{"compound": "C_Si defect near the SiO2/4H-SiC(11-20) interface after nitridation of the SiO2", "system": "in 4H-SiC, 3.7 Å from interface 1, site coordinated by 4 C", "method": "HISS", "remark": "one site in one model; one charge is only metastable; the same calculation in HSE06 missed its lab check", "-1/-2 CTL referenced to the 4H-SiC VBM [eV]": 3.89}
{"compound": "diamond cubic Si", "system": "complex formed by a S substitutional and a C interstitial, charge +1, Cs symmetry, local vibrational mode: the highest of 2", "method": "RPBE at r2SCAN's lattice", "harmonic frequency calculated in the 64-atom host supercell with one k-point [cm-1]": 845}
{"compound": "polar orthorhombic HfO2", "space_group": "Pca21", "system": "complex formed by F at the O position and the O vacancy, charge 0, spin 1/2, on the O site with 3 Hf at a mean 2.10 Å and the O site with 4 Hf at a mean 2.18 Å, about C1 symmetry, nucleus: Hf with 6 O at 2.03 to 2.23 Å, 3.35 Å from the atom with the most spin", "method": "DD-PBE0 on HSE06 geometries", "remark": "hardly checked against measurements for such a metal; the electron may be partly the host's own; the orbital term is left out, and may be large; the isotropic part lacks core polarization", "Hf-177 isotropic HFCC [MHz]": 66.0, "dipolar ¹⁷⁷Hf hyperfine coupling constant T (A∥ = a_iso + 2T) [MHz]": 5.93}
{"compound": "anatase TiO2", "space_group": "I41/amd", "system": "vanadium (V, which isn't a vacancy) on Ti's site, net spin 1 μB at charge +2 and 0 μB at charge +1", "method": "r²SCAN", "remark": "the same atoms are lower as another defect; one charge would lose its carrier to a band; from an extrapolated curve; such barriers missed their lab check, and real ones can be far lower", "Marcus activation energy for electron capture by the defect in charge state +2 [eV]": 0.72}
{"compound": "InN:C (P6₃mc) with [C] = 8.9×10²⁰ cm⁻³ (2.78% of In sites)", "system": "q = 0 dopants in a periodic supercell, undoped-host r2SCAN lattice parameters, site symmetry C_s, scalar-relativistic", "method": "TASK on r2SCAN geometries", "remark": "not checked against measurements", "valence-band shift ΔE_v relative to the undoped crystal, aligned at the host cores [eV]": -0.034, "unfolded spectral weight of the valence band maximum [%]": 73, "atom-projected weight of C at the valence band edge E_V [%]": 0.1}
{"compound": "argutite (GeO2)", "system": "complex formed by Sb at the Ge position and the Ge vacancy, charge -2, spin 1/2, about C1 symmetry, nucleus: Ge with 6 O at 1.85 to 1.91 Å, 1.91 Å from the atom with the most spin", "method": "DD-PBE0 on HSE06 geometries", "remark": "the isotropic part lacks core polarization", "isotropic ⁷³Ge hyperfine constant [MHz]": 11.7, "⁷³Ge dipolar hyperfine constant T (A∥ = a_iso + 2T) [MHz]": -0.23}
{"compound": "N/Rh(100) with 3.5 N atoms nm⁻² adsorbed on the originally clean surface", "system": "reaction N(g) → N(surface), 1.15 nm² surface cell", "method": "r2SCAN+rVV10", "remark": "this method missed its lab check; its electronic state is in doubt", "mean reaction energy between zero coverage and this coverage [eV]": -5.50}
{"compound": "cubic GaAs", "system": "complex formed by N at the As position and S at the As position, charge 0, spin 1/2, about Cs symmetry, nucleus: Ga with 4 As at 2.45 to 2.47 Å, 7.57 Å from the atom with the most spin", "method": "r2SCAN on HSE06 geometries", "remark": "this charge is never the stable one; probably depends on the cell's size", "Voronoi atomic spin population ρ [electrons]": 0.013}
{"compound": "GaN", "space_group": "P63mc", "system": "Cr on Ga's site at the threading edge (a-type) dislocation, Burgers vector 1/3⟨11-20⟩, line along [0001], glide plane (1-100), core structure: 8 ring, one defect per 10.4 Å of line", "method": "HSE06 on r2SCAN geometries", "remark": "the same calculation in r2SCAN missed its lab check in Si; the clean core has a lower form, which was corrected for", "defect–dislocation binding energy at midgap E_F, q = 0 at the core and q = +1 in the bulk, positive for attraction [eV]": 0.93, "E_b to the dislocation (q = +1, E_b > 0 attractive) [eV]": 0.87, "E_b to the dislocation (q = 0, E_b > 0 attractive) [eV]": 1.33}
{"compound": "MgZnO2 (Pmc21) with Nb on 3.12% of the Zn sites (6.6×10²⁰ cm⁻³)", "system": "ordered alloy, periodic array of neutral dopants, at the undoped r2SCAN lattice, no spin-orbit coupling", "method": "LAK on r2SCAN geometries", "remark": "not checked against measurements", "mean energy of the lowest Nb d majority-channel level in the conduction band above the VB edge [eV]": 2.87, "E_min(Nb d, majority spin, CB) − E_VBM [eV]": 2.86, "E_top(lowest majority-spin Nb d, CB) − E_VBM [eV]": 2.88, "degree of filling of the lowest majority-spin niobium d impurity level in the conduction band [%]": 100, "localisation on the Nb atom of the lowest majority-spin Nb d band in the conduction band [%]": 81}
{"compound": "transition state for conversion of SiClF(CH3)2 and HF into SiClF2CH3 and CH4 by homogeneous vapor-phase protonolysis", "system": "singlet PES", "method": "ωB97X-D3(BJ)", "length of the Si-C bond being cleaved [angstrom]": 2.08, "Mayer bond index of the breaking Si···C bond": 0.71, "length of the H-F bond being cleaved [angstrom]": 1.21, "Mayer bond index of the breaking H···F bond": 0.36, "forming Si–F bond length [angstrom]": 1.94, "Mayer bond order between the bond-forming Si and F atoms": 0.55}
{"compound": "fourth intermediate in the aqueous oxidation of the Ge-Si bond of Ge(SiH3)2(OH)-SiH3 (a cluster model of SiGe) by H2O2 with F⁻", "system": "3 further explicit waters, etchant at 1 mol/L, its parts already together, multistep oxidation; at this point: with the bond broken and nothing in its place", "method": "B3LYP-D4/C-PCM", "interatomic distance r(Ge-Si) for the bond to the departing group [angstrom]": 4.148}
{"compound": "O vacancy with added N near the amorphous La2O3/amorphous SiO2 interface", "system": "within non-crystalline La2O3, 1.8 Å from interface no. 1", "method": "HISS", "remark": "one site in one model; a nearby site is lower; a lower state of another sort isn't counted; includes a wider rearrangement of the stack; not checked against measurements", "binding energy with respect to atomic N (positive = exothermic binding), q = +1 → +1 [eV]": 4.56}
{"compound": "reaction Ru(acac)2(CO)2* → Ru(acac)(CO)2* + acac* on Ru(0001) precovered with 23.9 B per nm²", "system": "1.59 nm² cell, acac: acetylacetonate", "method": "rev-vdW-DF2", "remark": "this method missed its lab check on clean surfaces' barriers; the surface itself rearranges; the search may have missed a lower arrangement of the layer; only an estimate, as no saddle converged; the clean surface's value is doubtful; it binds differently on the clean surface", "change in transition-state energy from the clean surface, with both energies relative to the gas [eV]": 2.04}
{"compound": "reaction Co(Me-amd)2* → Co(Me-amd)* + Me-amd* on Co/Si-terminated CoSi(100) precovered with 14.1 Si per nm²", "system": "1.56 nm² cell, Me-amd: N,N'-dimethylacetamidinate", "method": "harmonic transition-state theory on optB88-vdW//rev-vdW-DF2", "remark": "the same calculation in rev-vdW-DF2 missed its lab check on clean surfaces' barriers; the barrier may be far too high, as the path may not begin at the reactant's lowest pose; the surface itself rearranges; the saddle is mainly another motion than the bond's breaking; may be too fast, as any rise to the separated fragments isn't counted; DFT didn't follow the whole path", "base-10 logarithm of the reactive sticking coefficient at 300 °C": 0.0}
{"compound": "hafnon (HfSiO4)", "system": "complex formed by P at the Si position and Si on the Hf site, minimum-energy configuration at every charge state", "method": "HSE", "remark": "not checked against measurements", "E_f(strained) − E_f(unstrained) for q = -1 at E_F = E_VBM, hydrostatic ΔV/V_0 = -1.5% [meV]": 152, "E_f(strained) − E_f(unstrained) for q = -1 at E_F = E_VBM, hydrostatic ΔV/V_0 = +1.5% [meV]": -172, "formation energy at -2% (001) biaxial strain relative to the unstrained crystal, charge state -1, Fermi level at the valence band maximum [meV]": 267, "formation energy at +2% (001) biaxial strain relative to the unstrained crystal, charge state -1, Fermi level at the valence band maximum [meV]": -390, "formation enthalpy change of the defect in charge state -1 with uniaxial loading along [100] to -1% strain, preferred orientation, Fermi energy at the valence-band edge [meV]": 65, "formation enthalpy change of the defect in charge state -1 with uniaxial loading along [100] to +1% strain, preferred orientation, Fermi energy at the valence-band edge [meV]": -90}
{"compound": "bixbyite In2O3", "system": "Mn at the In position, C2-symmetric In site, charge +1, 3 unpaired electrons, free-carrier scattering excluded, 1×10²⁰ defects cm⁻³", "method": "r2SCAN + T-matrix and Boltzmann transport", "remark": "this method missed its lab check on dopants that give free carriers; the defect's scattering is probably a little low; leaves out scattering by the defect's spin or reorientation", "⟨τ_ph-def⁻¹⟩ at 0.5 THz (IFC perturbation only) [ns⁻¹]": 0.012, "⟨τ_ph-def⁻¹⟩ at 1 THz (IFC perturbation only) [ns⁻¹]": 0.21, "⟨τ_ph-def⁻¹⟩ at 1.5 THz (IFC perturbation only) [ns⁻¹]": 1.1, "⟨τ_ph-def⁻¹⟩ at 2 THz (IFC perturbation only) [ns⁻¹]": 4.2, "⟨τ_ph-def⁻¹⟩ at 3 THz (IFC perturbation only) [ns⁻¹]": 32, "⟨τ_ph-def⁻¹⟩ at 4 THz (IFC perturbation only) [ns⁻¹]": 38}
{"compound": "arsenic vacancy near the Al2O3/In0.5Ga0.5As(110) interface", "system": "at 9.1 Å into In0.5Ga0.5As off interface 2, the In0.5Ga0.5As (110) lower face bordering Al2O3, with bonds to 2 Ga and 2 In", "method": "HSE", "remark": "one site in one model; one charge is only metastable; this method missed its lab check", "ε_vert(+1→0) − E_VBM(In0.5Ga0.5As) [eV]": 1.22, "ionic relaxation energy in charge state 0 after a vertical transition from charge state +1 [eV]": 0.41, "ε_vert(0→+1) − E_VBM(In0.5Ga0.5As) [eV]": 0.38, "ionic relaxation energy in charge state +1 after a vertical transition from charge state 0 [eV]": 0.42, "1D configuration coordinate offset ΔQ, charge states +1/0 [amu^½ Å]": 6.0}
{"compound": "Mg and Hf co-doped wurtzite GaN (16.7% and 16.7% of cation sites, respectively)", "system": "(0001) film, ε_xx = ε_yy = 0%, single SQS cell (Ga32Mg8Hf8N48), lowest unconstrained switching pathway found, 48 f.u. switched", "method": "DFT-LDA", "remark": "not checked against measurements", "polarization switching barrier [meV per formula unit]": 89.1}
{"compound": "AlN(0001) with 3/4 ML of F (1 ML = one per top-layer Al atom)", "system": "surface Al atom (bonded to 3 N, and to Cl of the adsorbate; 1.7 Å below the adsorbate-free surface's top heavy atom; one of 2 alike) beside intact adsorbed TiCl4, at a coverage of 1.00/nm²", "method": "r2SCAN ΔSCF on r2SCAN+rVV10 geometries", "remark": "its lab check passed, but had no case like this; the slab has an unscreened polarization field; the slab's own field lowers the top's lines by roughly 0.55 eV against the substrate's; a bond of the surface opens", "Al 2p3/2 chemical shift referenced to the substrate's own Al 2p3/2 line [eV]": 0.27, "Al 2p3/2 XPS shift due to initial-state effects, measured from the substrate's own peak [eV]": 0.22}
{"compound": "amorphous In-Ga-Zn oxide (In:Ga:Zn = 3:1:1)", "system": "O atom (bonded to 2 In and 1 Ga; 2.82 Å from the defect) at an O vacancy holding one H (charge -1; as H on metal; the missing O was bonded to 2 In and 2 Zn; nearest metals Zn at 1.9 Å, In at 2.2 Å, In at 2.3 Å, Zn at 2.3 Å and Zn at 3.0 Å)", "method": "r²SCAN", "remark": "such values missed their lab check; a learned potential made the glass; it may ionize in a larger cell; metals trap two of the electrons, and in HSE06 such forms are almost never as stable as charge +1", "nuclear quadrupole coupling constant C_Q of ¹⁷O [MHz]": 2.66, "electric field gradient asymmetry parameter": 0.71}
{"compound": "gaseous Cu(nacnac)(OH2)", "system": "name: aqua(N,N'-dimethyl-2,4-pentanediiminato)copper", "method": "ωB97M-V//ωB97X-D3(BJ)", "remark": "a structure keeps a stray imaginary mode", "energy change of the cation on relaxation from the neutral geometry [eV]": -0.17}
{"compound": "amorphous mixed oxide of indium, gallium and zinc in the atomic proportions 3:2:1", "system": "O atom (bonded to 3 In; to 4 In without the defect; 2.34 Å from the defect) at an O vacancy holding one H (charge -1; as H on metal; the missing O was bonded to 2 In, 1 Ga and 1 Zn; nearest metals Zn at 1.8 Å, Ga at 2.0 Å, In at 2.2 Å, In at 2.6 Å and In at 3.3 Å)", "method": "HSE06 on r2SCAN geometries", "remark": "such values missed their lab check; a learned potential made the glass; it may ionize in a larger cell; metals trap two of the electrons, and in HSE06 such forms are almost never as stable as charge +1; includes a lasting rearrangement of the glass", "nuclear quadrupole coupling constant C_Q of ¹⁷O [MHz]": 5.00}
{"compound": "indium gallium oxide (amorphous, 1 In per 2 Ga)", "system": "O atom (neighbours Ga at 1.78 Å (which has 4 O), Ga at 1.79 Å (4 O); 3.12 Å from the defect) at an O vacancy (charge +2; the missing O was bonded to 2 In and 1 Ga; nearest metals In at 2.2 Å, In at 2.3 Å, Ga at 2.8 Å, Ga at 3.3 Å and Ga at 3.5 Å), 1 eV broadening, energies calibrated against the measured ZnO peak", "method": "LAK with a full core hole on r2SCAN geometries", "remark": "not checked against measurements; a learned potential made the glass; includes a lasting rearrangement of the glass", "O K-edge XANES peak height (absolute cross section, peak 1 of 3) [Mb]": 1.11, "O K-edge absorption cross section at the 2nd of 3 peaks [Mb]": 0.74, "O K-edge absorption cross section at the 3rd of 3 peaks [Mb]": 0.44}
{"compound": "Zn-substituted wurtzite BeO (25% cation-site substitution)", "system": "no applied stress, one SQS realization with cell contents Be36Zn12O48", "method": "r²SCAN", "remark": "not checked against measurements", "kt2 (electromechanical coupling) [%]": 1.0}
{"compound": "a shorted capacitor of tetragonal (P4mm) PbTiO3 (001) between RuO2-ended SrRuO3(001) electrodes", "system": "17 cation planes thick, ending in PbO, cubic perovskite SrRuO3 strained to fit the film, abrupt single-domain model, with La in place of all the outermost cations at its top interface, polarized away from the top interface, reached by spontaneous reversal from the opposite polarity, at the interface that the polarization points toward", "method": "r2SCAN+rVV10", "remark": "not checked against measurements; the film reconstructed here", "interplanar distance from the film's interfacial cation layer to the nearest electrode plane [angstrom]": 1.67, "rumpling of the electrode's first atomic plane [angstrom]": 0.14, "total Bader charge in the interface-side half of the electrode slab [e/nm²]": -3.30, "⟨q_Bader⟩ of the film's outermost O atoms [e]": -1.16, "maximum O–cation rumpling at the film's termination (positive for O outward) [angstrom]": -0.36}
{"compound": "vtms adsorbed on Al/Cu-terminated θ-CuAl2(101)", "system": "vtms: vinyltrimethylsilane, SiC5H12", "method": "rev-vdW-DF2", "remark": "this method missed its lab check on binding energies", "ΔG_ads (harmonic approximation, 200 °C, 10 Pa) [eV]": 0.47, "ΔG_ads (harmonic approximation, 300 °C, 10 Pa) [eV]": 0.75, "ΔG_ads (harmonic approximation, 400 °C, 10 Pa) [eV]": 1.03}
{"compound": "hydroxylated MgO(111) at a bridging-OH coverage of 13.1 per nm²", "system": "band of the O-H stretch of weakly hydrogen-bonded OH bonded to Hf and three Mg (the higher in wavenumber of 2 such; one mode per cell) at the reacting site after the step O-H* + Hf(NMe2)4 → O-Hf(NMe2)3* + HNMe2, cell area 0.9 nm²", "method": "GGA-PBEsol", "remark": "not checked against measurements; the product may have lower forms", "IR band intensity per simulation cell (electric field along the surface normal) [km/mol]": 5.7}
{"compound": "amorphous mixed oxide of indium, gallium and zinc in the atomic proportions 2:1:2", "system": "In atom (neighbours O at 2.09, 2.13, 2.14, 2.21, 2.22 and 2.51 Å; nearest metal Zn at 2.89 Å; 5.32 Å from the defect) at an O vacancy holding one H (charge 0; as H on metal; the missing O was bonded to 2 In and 1 Ga; nearest metals Ga at 1.6 Å, In at 1.7 Å, Ga at 3.3 Å, In at 3.4 Å and Zn at 3.5 Å)", "method": "HSE06 on r2SCAN geometries", "remark": "not checked against measurements; a learned potential made the glass; it may ionize in a larger cell; this method's Ga and In couplings were 30 to 70% too small in two measured radicals; the isotropic part lacks core polarization; this form is never the stable one in HSE06", "¹¹⁵In Fermi contact hyperfine coupling [MHz]": 85.0, "¹¹⁵In A-tensor principal value (smallest by absolute value) [MHz]": 84.0, "¹¹⁵In hyperfine coupling tensor principal component (intermediate in magnitude) [MHz]": 84.0, "largest-magnitude principal value of the ¹¹⁵In hyperfine tensor [MHz]": 88.0}
{"compound": "Pt on Si's site near the interface of pseudomorphic Si0.75Ge0.25 on Si(001)", "system": "depth 1.9 Å in Si (interface 1), site coordinated by 4 Si", "method": "HSE", "remark": "one site in one model", "total spin magnetisation in charge state +1 [Bohr magnetons]": 1, "length of the shortest bond formed by the Pt atom, with Si, charge state +1 [angstrom]": 2.348, "intrinsic atomic orbital (IAO) partial charge of Pt in charge state +1 [e]": 0.27, "Hirshfeld spin on the main spin-bearing atom, Pt, q = +1 [Bohr magnetons]": 0.21}
{"compound": "wurtzite ZnO", "space_group": "P63mc", "system": "Li on Zn's site next to a vacancy of Zn, charge -1, spin 1, about C1 symmetry, nucleus: Zn with 4 O at 1.95 to 1.97 Å, 1.97 Å from the atom with the most spin, the lower in isotropic coupling's size of 2 such", "method": "r2SCAN on HSE06 geometries", "quadrupole coupling constant of ⁶⁷Zn [MHz]": 6.29, "Voronoi atomic spin population ρ [electrons]": 0.015}
{"compound": "4H-SiC", "system": "complex formed by Mg at the Si position and the Si vacancy, Si_h–Si_k site pair, M(q = -2) = 2 μ_B, M(q = -3) = 3 μ_B", "method": "HISS", "remark": "the same atoms are lower as another defect; the spin is unsure; may be a broken-symmetry spin state; the pair isn't bound at some charges; such values missed their lab check", "FWHM at 0 K of the luminescence from electron capture by a centre of charge -2 [eV]": 0.33, "emission FWHM at 0 K for hole capture in charge state -3 [eV]": 0.36}